DFT-r2SCAN gives brittle cleavage parallel to the (310) crystallographic plane of cubic Mo in Im-3m (cut across the 1.00 Å interlayer gap) (remark: not checked against measurements; r2SCAN probably overstates the clean faces' magnetism) a relaxed cleavage energy (sum over both faces, 1×1 cell) of 6.73 J/m2, a rigid decohesion energy (sum over both surfaces, no relaxation) of 7.41 J/m2, a theoretical cohesive strength for rigid-block separation of 41.2 GPa, a crack opening at the maximum of the traction–separation curve of 0.6 Å and a rigid separation energy per cut bond of 0.73 eV.
r²SCAN + Boltzmann transport with a constant mean free path predicts that skutterudite BaPt4Ge12 (structure optimized with r2SCAN) (remark: this method missed its lab check) has a nH(295 K) from the magnitude of the mean Hall coefficient of 1.38 ×10²² cm⁻³ and a Hall mobility per nm of mean free path at 295 K of 2.33 cm2/V·s.
RPBE//r²SCAN+rVV10 gives the reaction H* → H(g) (desorption of a radical) at a surface P atom on InP(001) 2×2 surface under H coverage (one H atom per surface dimer, 1.39 nm² supercell) (remark: not checked against measurements) an E_des of 3.18 eV.
HSE06 on r²SCAN+rVV10 geometries gives α-PbO2-type TiO2 with 4 Ta for Ti and 1 Ti vacancy in 16 formula units (lowest arrangement found, stress-free, space group C2) (remark: not checked against measurements; the α-PbO2-type cell's phonons weren't tested) a computed band gap of 4.34 eV.
ωB97M-V//r²SCAN+rVV10 gives the reaction O-H* + Hf(OtBu)4 → O-Hf(OtBu)3* + tBuOH (Hf(OtBu)4 = tetrakis(tert-butoxo)hafnium) on a-Al2O3 slab with 7.2 surface OH per nm² (in-plane cell area 2.22 nm²) (remark: not checked against measurements; one patch of a glass that a learned potential made; other bonds change too; the slab has a lower form) a reaction energy before product desorption, relative to the separated reactants of -2.57 eV, a net reaction energy with reactants and products at infinite separation of -1.72 eV and a reaction energy for desorption of the gaseous product of 0.86 eV.
HSE06 on r²SCAN+rVV10 geometries gives SrSnO3 in its perovskite form ((001) epilayer with -1% biaxial strain, sp. gr. P21/m) (remark: not checked against measurements) a computed band gap of 3.75 eV.
optB88-vdW//rev-vdW-DF2 predicts that SiF2 adspecies on the Si termination of CoSi2(111) (remark: the same calculation in rev-vdW-DF2 missed its lab check on binding energies) has a ΔG of adsorption at 200 °C and a pressure of 10 Pa, harmonic adsorbate model of -0.64 eV, a ΔG of adsorption at 300 °C and a pressure of 10 Pa, harmonic adsorbate model of -0.39 eV and a ΔG of adsorption at 400 °C and a pressure of 10 Pa, harmonic adsorbate model of -0.14 eV.
r²SCAN on HSE06 geometries gives the hydrogen-lanthanum pair (H_i–La_Hf) in monoclinic HfO2 in P2_1/c (charge -1, spin 1/2, about C1 symmetry, nucleus: Hf with 7 O at 2.07 to 2.27 Å, 3.15 Å from the atom with the most spin) (remark: hardly checked against measurements for such a metal; this charge is never the stable one; the orbital term is left out, and may be large; the isotropic part lacks core polarization) a ¹⁷⁷Hf Fermi contact hyperfine interaction of -26.3 MHz and an axial part (A∥ − A_iso)/2 of the ¹⁷⁷Hf hyperfine tensor of 5.76 MHz.
transition-state theory on r²SCAN+rVV10 predicts that the reaction Ru(cymene)(chd) → C16H21Ru* + H* (by C-H scission; Ru(cymene)(chd) = (1,3-cyclohexadiene)(p-cymene)ruthenium) at a full inhibitor layer of acetylacetone (enol) (bound by Hacac → C5H7O2* + ½ H2; 2.5 per nm²), less one molecule per cell, on bare (0001) face of ruthenium (1.57 nm² periodic slab, gas held at 10 Pa) (remark: not checked against measurements; the top may be a constrained point on the way into the layer; with estimated vibrations) has an Arrhenius activation energy for reaction from the adsorbed state (250 °C) of 0.53 eV, a log10 A (s⁻¹), reaction from the adsorbed state, 250 °C of 12.3, a log10(k/s⁻¹) from the adsorbed state at 250 °C of 7.2 and a lg of the reactive collision probability at the surface at 250 °C of -2.7.
optB88-vdW//r²SCAN+rVV10 gives the reaction O-H* + Ru(C6H6)(chd) → O-Ru(C6H6)(chd·H)* (Ru(C6H6)(chd) = (benzene)(1,3-cyclohexadiene)ruthenium) at a full inhibitor layer of (dimethylamino)trimethylsilane (bound by SiMe3(NMe2) + H* → SiC3H9* + C2H7N; 2.8 per nm²), less one molecule per cell, on a-SiO2 slab with 4.1 surface OH per nm² (in-plane cell area 1.45 nm²) (remark: not checked against measurements; an unconfirmed saddle; one patch of a glass that a learned potential made; the slab has a lower form) a transition-state level, with the zero of energy at the separated reactants of 0.46 eV, an ETS − EIS, with the adsorbed state as initial state (IS) of 1.37 eV and a ΔETS, inhibited minus uninhibited surface, each at its best site of 0.98 eV.
r²SCAN + defect scattering theory gives interstitial C in RhSi in Pnma (remark: not checked against measurements; only the initial slope, as a whole at.% may add far less; another form has nearly the same energy) an isotropic average of the dilute-limit defect resistivity per at.% of 225 μΩ cm per at.%, a specific residual resistivity along the a axis (dilute limit) of 486 μΩ cm per at.%, a Δρ0,b/c in the dilute limit of 34.8 μΩ cm per at.% and a dilute-limit defect resistivity per at.% for current along c of 155 μΩ cm per at.%.
LC-ωPBE-D3(BJ)/SMD//B3LYP-D4 gives the aqueous oxidation of the Si-P bond of SiH2(OH)-PH2 (a cluster model of phosphorus-doped silicon) by H2O2 (extra explicit H2O: 3, etchant: 1 mol/L, reaction type: multistep oxidation) (remark: this method missed its lab check; the change with temperature is unreliable; leaves out a competing branch in which the oxidant splits) a log10 of the Eyring rate constant per bond (s⁻¹) at 80 °C and 1 M etchant of -7.2.
DFT-r2SCAN predicts that an In atom (bonded to 6 O; 2.62 Å from the defect) at interstitial H (charge -1; as a hydroxyl; nearest metals In at 2.6 Å, Zn at 2.6 Å, In at 2.6 Å, In at 2.6 Å and Zn at 2.7 Å) in amorphous In-Ga-Zn-O (In:Ga:Zn = 2:1:1) (remark: such values missed their lab check, which had only other elements; a learned potential made the glass; it may ionize in a larger cell; metals trap two of the electrons, and in HSE06 such forms are almost never as stable as charge +1) has a ¹¹⁵In NMR quadrupolar coupling parameter C_Q of 186 MHz and an electric-field-gradient (EFG) asymmetry η of 0.89.
CCSD(T)//ωB97X-D3(BJ) predicts that gaseous SiH3(SMe) (name: (methanethiolato)silane) (remark: not checked against measurements; the ion is at best metastable) has an adiabatic electron affinity for forming the anion as weakly bound fragments of -0.04 eV and an anion VDE (anion is a weakly bound complex of fragments) of 3.27 eV.
RPBE on r²SCAN geometries gives tantalum diffusion via vacancies in cubic HfN in Fm-3m (Hf-site substitutional–vacancy pair, vacancy also on the Hf site) (remark: not checked against measurements; activation energies built on it missed their lab check) a migration barrier in all three dimensions of 4.34 eV and a highest saddle-point energy for solute jumps, relative to the most stable solute–vacancy pair of 4.34 eV.
transition-state theory on r²SCAN-D4//PBE0-D3(BJ) gives the gas-phase reaction Sn(OtBu)2 → Sn(OH)(OtBu) + Me2C=CH2 (remark: not checked against measurements) a base-10 logarithm of the high-pressure limiting rate constant (in s⁻¹) at 200 °C of -10.7, a base-10 logarithm of the high-pressure limiting rate constant (in s⁻¹) at 300 °C of -6.4 and a base-10 logarithm of the high-pressure limiting rate constant (in s⁻¹) at 400 °C of -3.4.
TASK gives near-interface N vacancy in Al2O3/GaN(0001) (1.5 Å into the GaN from interface 1 (Ga-face (0001) GaN against Al2O3), site bonded to 4 Ga) (remark: one site in one model; a metastable level in HSE06; the defect moves or rebonds away from this site; includes a wider rearrangement of the stack; the same calculation in HSE06 missed its lab check) a +2/+1 CTL relative to the GaN VBM of 0.58 eV.
LC-ωPBE-D3(BJ)/SMD//B3LYP-D4 gives the aqueous cleavage of the Si-N bond of Si(NH2)2F-NHSiH3 (a cluster model of silicon nitride) by water (helped by H2SO4) (3 further explicit waters, etchant at 1 mol/L, its parts already together, associative path) (remark: this method missed its lab check; probably overstates the barrier, as another protonated group would leave first; ωB97M-V's Si-N barriers are far below those from measured etch rates) an overall free-energy barrier ΔG‡ (25 °C, largest climb from the reactants or any earlier minimum) of 74.1 kJ mol⁻¹ and a log₁₀(k_TST/s⁻¹) per bond (25 °C, [preassociated etchant] = 1 M) of -0.2.
PW6B95-D3(BJ)//ωB97X-D3(BJ) gives the gas-phase protolysis Ir(acac)(CO)2 + HI → IrI(CO)2 + Hacac (Hacac: acetylacetone (enol), acac: acetylacetonate) (remark: the same calculation in ωB97M-V missed its lab check on transition metals' reaction enthalpies) a 298 K reaction enthalpy of 58.3 kJ mol⁻¹.
optB88-vdW//rev-vdW-DF2 predicts that *CH3C(CH3)N + *O → *CH3C(CH2)N + *OH on W(110) (remark: the same calculation in rev-vdW-DF2 missed its lab check) has an activation energy relative to the separately adsorbed reactants of 1.39 eV.
rev-vdW-DF2 gives loss of one H atom from adsorbed N(CH3)3 to the surface, forming CH3N(CH2)CH3* and H*, on Al-terminated Al3Ta(110) a C-H separation at the saddle point for the dissociating bond of 1.50 Å, an absolute value of the transition-state imaginary frequency, frozen slab of 1382 1/cm, a net Bader charge of the adsorbate at the transition state of -0.78 e and a zero-point energy contribution to the forward activation barrier of -0.18 eV.
r²SCAN ΔSCF on r²SCAN+rVV10 geometries predicts that a surface Co atom (bonded to H and 9 Co; level with the adsorbate-free surface's top heavy atom; one of 2 alike) beside the adsorbed product of the step EtSH → SEt* + H* (EtSH dissociates at a bond to H) on adsorbate-free Co (0001) facet (1.19 nm⁻² coverage) (remark: its lab check passed, but had no case like this; its calibration, in a metal, may not carry over; the product may have lower forms; about the mean of a spin-split line) has a Co 2p3/2 binding energy (referenced to the Fermi level, calibrated to one measured line) of 778.36 eV.
one-shot HSE06 on r²SCAN+rVV10 orbitals and geometries predicts that a free-standing (101) film of 5 cation layers cut from tetragonal (P42/nmc) Hf0.5Zr0.5O2 (indexed on a 3.6 × 3.6 × 5.2 Å cell, Hf and Zr in alternate planes, with 4 HF taken up on each face per 45 Å² cell) (remark: not checked against measurements; it may have no barrier to the lower form; sensitive to the arrangement of H; only metastable; the k-mesh can miss a band edge) has a χ (from bulk CBM, face with higher E_vac) of 1.99 eV and a bulk-based EA of the surface with the lower E_vac of 1.96 eV.
DFT-PBEsol gives vacancy-compensated Ga-doped Pca2₁ Hf0.5Zr0.5O2, Ga on 6.25% of cation sites and vacancies on 1.56% of O sites (film orientation (001), -2% biaxial strain, Hf15Zr15Ga2O63 simulation cell, one quasi-random structure) (remark: not checked against measurements) an average low-frequency dielectric constant at constant strain of 24.5, a static relative permittivity εr along the film normal at constant strain of 28.8, a tr(ε∞)/3 of 5.28, a static dielectric constant along the long a axis at fixed strain of 20.3, an εb at fixed strain (static) of 24.4 and a low-frequency dielectric constant along [001], the polar axis, at constant strain of 28.8.
r²SCAN with semicore states gives an O atom (bonded to 1 In and 3 Zn at 1.89 to 2.17 Å) in amorphous In-Zn mixed oxide with a molar In-to-Zn ratio of 1:2 (quenched, defect-free, sample ID 2) (remark: such values missed their lab check; a learned potential made the glass) a ¹⁷O QCC (C_Q) of -3.63 MHz.
PBEsol + transition-state theory with r²SCAN vibrations predicts that the Ni adatom on Al-terminated D513 Ni2Al3(10-10) (ideal surface with the energetically preferred termination) (remark: the same calculation in r2SCAN missed its lab check on pure metals' adatoms; a lower form of the defect may exist) has a log10 D_defect (cm²/s) at 300 °C, ⊥ [010] of -13.8, a common logarithm of the surface mass-transport product δD (cm³/s) across [010] in stoichiometric material at 100 °C of -42.0, a common logarithm of the surface mass-transport product δD (cm³/s) across [010] in stoichiometric material at 300 °C of -30.6 and a common logarithm of the surface mass-transport product δD (cm³/s) across [010] in stoichiometric material at 400 °C of -27.4.
HSE06-D3(BJ)//r²SCAN+rVV10 with a CCSD(T) cluster correction predicts that the reaction Si-H* + SiH4 → Si-SiH3* + H2 (ligand exchange on a hydrogen-ended surface) on H-saturated Si(100)-2×1 (two H per dimer, one on each Si) (A_cell = 1.18 nm²) (remark: not checked against measurements) has an E(TS) − E(adsorbed reactants) of 2.93 eV, an energy of the activated complex with the isolated reactants taken as zero of 2.66 eV, a reverse barrier from the adsorbed products of 2.84 eV and an overall ΔE‡ including the desorption step (greatest rise from any state to any that follows it) of 2.93 eV.
HSE06-D3(BJ)//r²SCAN+rVV10 predicts that the reaction Sb (second layer) + Si (top layer) → Sb (top layer) + Si (second layer) (direct exchange between the top two layers; the two bonded atoms swap places directly, with no adatom or vacancy to help) on 2×1-reconstructed clean Si(001) surface at +1.5% biaxial in-plane strain (in-plane supercell area 2.44 nm²) (remark: not checked against measurements; a bare dimer is flat rather than buckled in some state; its electronic state is in doubt; on this stretched face a flat dimer may be lower) has an activation barrier of 1.22 eV.
DFT-HSE06 predicts that interstitial N in ZrO2 in Pca21 (with the pure elements as reservoirs) (remark: a lower state may be missing; not checked against measurements) has a midgap formation energy of 4.57 eV, a thermodynamically stable charge state at EF = E_VBM + Eg/2 of 0.00 e, an E_f(q = +3, EF = E_VBM) of -0.94 eV, an E_f(q = +1, EF = E_VBM) of 2.30 eV, an E_f(q = 0, EF = E_VBM) of 4.57 eV and an E_f(q = -1, EF = E_VBM) of 7.41 eV.
DFT-HSE06 gives free-standing Janus MoSSe ML (2H) containing Mo at one Se site (remark: such values missed their lab check) a (+1/0) CTL above the VBM of 0.50 eV, a (+1/0) CTL below the CBM of 1.60 eV, a vacuum-referenced (+1/0) charge transition level of -5.57 eV, a (0/-1) CTL above the VBM of 1.50 eV, a (0/-1) CTL below the CBM of 0.60 eV and a vacuum-referenced (0/-1) charge transition level of -4.56 eV.
transition-state theory on r²SCAN+rVV10 predicts that the reaction HfCp(NMe2)3 → Hf(C5H5)(NMe2)2* + NMe2* (HfCp(NMe2)3 = (cyclopentadienyl)tris(dimethylamido)hafnium) at a full inhibitor layer of acetic acid (bound by AcOH → C2H3O2* + ½ H2; 6.7 per nm²), less one molecule per cell, on bare (111) face of copper (1.48 nm² periodic slab, gas held at 10 Pa) (remark: not checked against measurements; a product has no bond to the surface, and might desorb; a surface atom is drawn up, over an unknown barrier; from a constrained structure, not a true saddle; the inhibitors move aside, over an unknown barrier; the product can fall back, so it assumes a further step that takes 1 s; with estimated vibrations) has a log10 of the site-normalized net reaction rate in s⁻¹ at 150 °C, with competing channels neglected of -19.8, a log10 of the site-normalized net reaction rate in s⁻¹ at 250 °C, with competing channels neglected of -19.3 and a log10 of the site-normalized net reaction rate in s⁻¹ at 350 °C, with competing channels neglected of -18.9.
r²SCAN+rVV10 gives a neutral Ga atom on Al's site in H-covered AlN(0001)-2×2 with N adatoms (A_cell = 1.00 nm²) (remark: charges from the smooth valence density) a Bader charge of the Ga atom (in the top atomic layer (a covered site)) of 1.44 e, a Bader charge of the Ga atom (in the top atomic layer (a site that bears an adatom)) of 1.56 e, a Bader charge of the Ga atom (in the third atomic layer) of 1.55 e and a Bader charge of the Ga atom (in the fifth atomic layer) of 1.60 e.